Relaxed structures from a DFT study of the reaction CH3* + H* → CH4(g) (recombinative desorption) at two bonded surface atoms (Ga-CH3 and N-H) on otherwise clean Al0.5Ga0.5N(10-10)

They can include metastable forms and reference structures, such as a clean host or a free molecule. Learned potentials proposed many of the starting structures, and made any amorphous part.

A slab (Al23Ga25H16N48), relaxed in r2SCAN+rVV10 with the first 48 atoms held:
112
Lattice="12.5614 0 0 0 10.1469 0 0 0 25" pbc="T T F"
H 0 4.567 6
H 3.14 4.571 6.01
H 6.281 4.567 6
H 9.421 4.567 6
H 0 9.644 6.01
H 3.14 9.641 6
H 6.281 9.644 6.01
H 9.421 9.644 6.01
H 0 2.247 6.54
H 3.14 2.247 6.54
H 6.281 2.247 6.54
H 9.421 2.247 6.54
H 0 7.321 6.54
H 3.14 7.321 6.54
H 6.281 7.321 6.54
H 9.421 7.321 6.54
Ga 0 0 7.497
Al 3.14 0 7.497
Ga 6.281 0 7.497
Ga 9.421 0 7.497
N 0 1.924 7.497
N 3.14 1.924 7.497
N 6.281 1.924 7.497
N 9.421 1.924 7.497
Al 0 5.073 7.497
Ga 3.14 5.073 7.497
Al 6.281 5.073 7.497
Al 9.421 5.073 7.497
N 0 6.997 7.497
N 3.14 6.997 7.497
N 6.281 6.997 7.497
N 9.421 6.997 7.497
Ga 1.57 2.537 8.403
Al 4.71 2.537 8.403
Ga 7.851 2.537 8.403
Al 10.991 2.537 8.403
N 1.57 4.461 8.403
N 4.71 4.461 8.403
N 7.851 4.461 8.403
N 10.991 4.461 8.403
Al 1.57 7.61 8.403
Ga 4.71 7.61 8.403
Al 7.851 7.61 8.403
Ga 10.991 7.61 8.403
N 1.57 9.534 8.403
N 4.71 9.534 8.403
N 7.851 9.534 8.403
N 10.991 9.534 8.403
N 1.609 1.906 10.234
N 4.673 1.886 10.172
N 7.846 1.9 10.223
N 10.995 1.911 10.172
Al 1.589 5.045 10.205
Al 4.703 5.026 10.209
Al 7.84 5.047 10.206
Ga 10.996 5.058 10.238
N 4.679 6.925 10.216
N 1.568 6.971 10.187
N 7.882 6.962 10.174
Ga 1.583 10.097 10.25
Al 4.703 10.11 10.211
Ga 7.845 10.101 10.247
N 10.998 7.016 10.253
Ga 10.995 10.094 10.251
Ga 0.01 2.548 11.086
Al 3.151 2.544 11.073
Ga 6.26 2.545 11.087
Ga 9.425 2.555 11.096
N 3.142 4.437 11.1
N 0.048 4.472 11.113
N 6.277 4.493 11.112
N 9.379 4.48 11.117
Al 0.015 7.596 11.085
Al 3.135 7.582 11.061
Ga 6.275 7.61 11.072
Al 9.418 7.589 11.087
N 3.189 9.457 11.1
N 0.011 9.482 11.196
N 6.23 9.547 11.151
N 9.416 9.463 11.153
N 3.155 1.885 12.891
N 3.167 6.937 12.887
N 0.003 6.964 12.914
N 9.392 6.984 12.93
N 6.273 1.827 12.97
N 9.442 1.89 12.986
N 12.537 1.854 12.975
Al 3.145 5.039 12.967
Al 6.277 5.048 12.986
N 6.288 6.932 12.967
Al 0.009 10.109 13.037
Ga 3.177 10.084 13.03
Al 6.266 10.074 13.04
Ga 0.004 5.032 13.05
Ga 9.422 5.036 13.052
Ga 9.397 10.092 13.067
Al 10.998 2.628 13.608
Ga 1.575 2.666 13.589
Ga 4.714 2.694 13.596
Ga 7.84 2.671 13.615
Ga 1.592 7.747 13.585
Al 4.716 7.682 13.557
Al 7.832 7.71 13.581
Ga 10.989 7.768 13.592
N 4.71 4.492 13.745
N 10.994 4.376 13.836
N 1.627 4.459 13.812
N 7.797 4.466 13.823
N 4.745 9.423 13.81
N 1.559 9.537 13.828
N 7.801 9.453 13.808
N 11.027 9.553 13.861
